Simulation summary

formula & theory & result \\
\hline
triclinic HfZrO4(001) [baddeleyite (001)] covered by cubic TmAu(110) & r²SCAN+rVV10 & shortest distance across 2.10 Å; interface dipole -0.23 eV \\
P-6m2 WN(0001) on Fd-3m Gd2Sn2O7(110) & r²SCAN+rVV10 & shortest distance across 1.73 Å; interface dipole 1.85 eV \\
cubic GaP(100) covered by tetragonal ZnGeAs2(100), fit 2 & r²SCAN+rVV10 & shortest distance across 2.30 Å \\
R-3m As(0001) on Fm-3m ZrO2(111) & r²SCAN+rVV10 & shortest distance across 3.17 Å; interface dipole -0.45 eV \\
tetragonal KN3(001) covered by bcc Cr(100) & r²SCAN+rVV10 & shortest distance across 1.96 Å; interface dipole 0.05 eV \\
orthorhombic PbZrO3(100) covered by trigonal Co2AlSi2(11-20) & r²SCAN+rVV10 & shortest distance across 1.73 Å; interface dipole 1.27 eV \\
orthorhombic Sb2S3(100) covered by cubic V3Sn(100) & r²SCAN+rVV10 & shortest distance across 2.25 Å; interface dipole -0.98 eV \\
cubic SrTiO3(100) covered by monoclinic MoO2(010) & r²SCAN+rVV10 & shortest distance across 1.87 Å; interface dipole 2.05 eV \\